La₂Y₂O [P4/mmm, tetragonal]; DFT-HSE06 (remark: doubtful: it includes the strain energy of another functional's geometry); formation energy -1.06 eV/atom
SnGe4C [P3m1]; SCAN; density of states within about 0.2 eV of the Fermi level 0.168 states/eV per atom